crystal & symmetry & case & method & result \\
\hline
Cd2SeTe3Zn2 & P3m1 & I incorporated on the Te sublattice (site 2 of 3), 1/12 substitution & r²SCAN & lattice constant a 4.414 Å; lattice constant c 14.63 Å; mean distance from the doped site to its 4 nearest neighbours 2.997 Å; change in volume per atom 1.815 % \\
L12 Pt3Ti & - & Zr incorporated on the Ti sublattice, dopant: Zr, 25% & r²SCAN & lattice constant a 3.948 Å; mean distance from the doped site to its 12 nearest neighbours 2.820 Å; change in volume per atom 2.062 % \\
CaNa2O7P2 & P-1 & - & HSE06 & lattice constant a 5.417 Å; lattice constant b 7.160 Å; lattice constant c 8.894 Å \\
La2PdPt3Sn2 & P3m1 & - & r²SCAN & lattice constant a 4.615 Å; lattice constant c 9.615 Å; density 11.30 g/cm³; mean distance to the nearest neighbour 2.850 Å; shortest distance between two atoms 2.740 Å \\
Br2CaClNa & Cmcm & - & r²SCAN & lattice constant a 4.140 Å; lattice constant b 13.42 Å; lattice constant c 10.02 Å; density 3.081 g/cm³; mean distance to the nearest neighbour 2.820 Å; shortest distance between two atoms 2.757 Å \\
Gd2O7Si2 & P2_1/c & - & PBEsol & lattice constant a 4.715 Å; lattice constant b 10.98 Å; lattice constant c 5.642 Å \\
D019 Fe3Ge & P6_3/mmc & Ru incorporated on the Fe sublattice, 1/18 substitution & PBEsol & lattice constant a 5.076 Å; lattice constant c 4.158 Å; mean distance from the doped site to its 12 nearest neighbours 2.575 Å; change in volume per atom 1.447 % \\
1T-NbS2 & P-3m1 & vanadium incorporated on the Nb sublattice, 1/9 substitution & r2SCAN+D3(BJ) & lattice constant a 3.374 Å; lattice constant c 5.862 Å; mean distance from the doped site to its 6 nearest neighbours 2.437 Å; change in volume per atom 0.004 % \\
AsLi6P & Amm2 & - & PBEsol & lattice constant a 7.618 Å; lattice constant b 4.268 Å; lattice constant c 7.387 Å; density 2.040 g/cm³; mean distance to the nearest neighbour 2.480 Å; mean distance from P to its 11 nearest neighbours 2.634 Å \\
Cd2MgSSe2 & Cmc2_1 & Te incorporated on the Se sublattice, 1/12 substitution & HSE06 & lattice constant a 12.80 Å; lattice constant b 7.357 Å; lattice constant c 6.910 Å; mean distance from the doped site to its 4 nearest neighbours 2.784 Å; change in volume per atom 1.191 % \\
AsBi5Pd6Sb2 & P1 & close dopant pair & PBEsol & lattice constant a 8.096 Å; lattice constant b 8.018 Å; lattice constant c 11.74 Å; shortest distance between the two As atoms 3.206 Å \\
BeHg6Te7 & R3 & Zn substituting for Hg (site 1 of 2), 1 in 12 & r²SCAN & lattice constant a 11.96 Å; lattice constant c 11.09 Å; mean distance from the doped site to its 4 nearest neighbours 2.670 Å; change in volume per atom -1.601 % \\
Bi2BrClO2 & P4mm & - & r2SCAN+D3(BJ) & lattice constant a 3.906 Å; lattice constant c 7.761 Å \\
EuPt4In & F-43m & Y substituting for Eu, 1 in 4 & PBEsol & lattice constant a 7.570 Å; mean distance from the doped site to its 16 nearest neighbours 3.161 Å; change in volume per atom -0.356 % \\
MoS8TaV2 & Pmm2 & - & r2SCAN+D3(BJ) & lattice constant a 3.217 Å; lattice constant b 12.09 Å; lattice constant c 5.575 Å \\
W2SSe2Te & P3m1 & Br substituting for Se (site 2 of 2), 1 in 8 & r2SCAN+D3(BJ) & lattice constant a 3.331 Å; lattice constant c 13.20 Å; mean distance from the doped site to its 3 nearest neighbours 2.669 Å; change in volume per atom 0.749 % \\
Ga7InP8 & I-4m2 & - & r²SCAN & lattice constant a 7.797 Å; lattice constant c 11.01 Å \\
MnP-type PdSi & Pnma & Ni substituting for Pd, 1 in 16 & r²SCAN & lattice constant a 5.574 Å; lattice constant b 3.425 Å; lattice constant c 6.117 Å; mean distance from the doped site to its 10 nearest neighbours 2.600 Å; change in volume per atom -1.104 % \\
Sr2GeAsSb & P-1 & - & r²SCAN & lattice constant a 4.448 Å; lattice constant b 7.426 Å; lattice constant c 10.17 Å; density 4.602 g/cm³; mean distance to the nearest neighbour 2.729 Å; shortest distance between two atoms 2.416 Å \\
Hf2ZrNi & Pnma & - & r²SCAN & lattice constant a 5.966 Å; lattice constant b 9.083 Å; lattice constant c 5.772 Å; density 10.76 g/cm³; mean distance to the nearest neighbour 2.560 Å; shortest distance between two atoms 2.537 Å \\
Mg2Pt3Zr & P-3m1 & Cd incorporated on the Mg sublattice (site 3 of 3), 1/12 substitution & r²SCAN & lattice constant a 4.579 Å; lattice constant c 11.15 Å; mean distance from the doped site to its 14 nearest neighbours 3.003 Å; change in volume per atom 0.389 % \\
Mo2V2STe7 & P3m1 & Cr substituting for V (6-fold site), 1 in 6 & rVV10 & lattice constant a 3.569 Å; lattice constant c 27.61 Å; mean distance from the doped site to its 6 nearest neighbours 2.704 Å; change in volume per atom -0.442 % \\
Rh4SbZn3 & I4/mmm & - & r²SCAN & lattice constant a 4.323 Å; lattice constant c 12.08 Å; density 10.73 g/cm³; mean distance to the nearest neighbour 2.605 Å; shortest distance between two atoms 2.592 Å \\
B2C8N8Zn & P-3m1 & - & HSE06+D3 & lattice constant a 7.496 Å; lattice constant c 5.978 Å; density 1.685 g/cm³; mean distance to the nearest neighbour 1.246 Å; mean spacing of the layers 5.978 Å \\